clean (110)-oriented NiAl surface, surface Al atom (bonded to 6 Ni and 2 Al, and to O of the adsorbate; 0.2 Å above the adsorbate-free surface's top heavy atom) beside intact adsorbed EtCOOH, 1.08 nm⁻² coverage by PBEsol ΔSCF on r2SCAN+rVV10 geometries (remark: its lab check passed, but had no case like this; its calibration, in a metal, may not carry over) -> BE(Al 2p3/2) relative to the Fermi edge with single-line experimental calibration 72.94 eV
amorphous Al$_{2}$O$_{3}$ with a surface OH density of 7.2 nm⁻², surface Al atom (bonded to 5 O, and to O of the adsorbate; 2.0 Å below the adsorbate-free surface's top heavy atom) beside intact adsorbed hexafluoroacetylacetone (enol), 0.90 nm⁻² coverage by HSE06 ΔSCF on r2SCAN+rVV10 geometries (remark: its lab check passed, but had no case like this; one small patch, and a learned potential made the glass; the surface is metastable, as it has a lower form; its calibration, in a metal, may not carry over) -> Al 2p3/2 core-level binding energy (CLBE, from the surface's pre-adsorption vacuum level, aligned to one measured peak) 79.93 eV
clean (110)-oriented RuAl surface, surface Al atom (bonded to 6 Ru and 3 Al, and to 2 C and Ru of the adsorbate; 0.1 Å below the adsorbate-free surface's top heavy atom) beside intact adsorbed tricarbonyl(2,3-dimethylbutadiene)ruthenium, 1.00 nm⁻² coverage by r2SCAN ΔSCF on r2SCAN+rVV10 geometries (remark: its lab check passed, but had no case like this; its calibration, in a metal, may not carry over; at best metastable, as a reacted form is lower) -> BE(Al 2p3/2) relative to the Fermi edge with single-line experimental calibration 72.38 eV
bare AlN(10-10), surface Al atom (bonded to 3 N, and to Br of the adsorbate; 0.1 Å above the adsorbate-free surface's top heavy atom) beside reacted HBr (split into Br (on Al) and H (on N)), coverage 1.08 per nm² by r2SCAN ΔSCF on r2SCAN+rVV10 geometries (remark: its lab check passed, but had no case like this; its calibration, in a metal, may not carry over; other products may be lower) -> Al 2p3/2 core-level binding energy (CLBE, from the surface's pre-adsorption vacuum level, aligned to one measured peak) 78.32 eV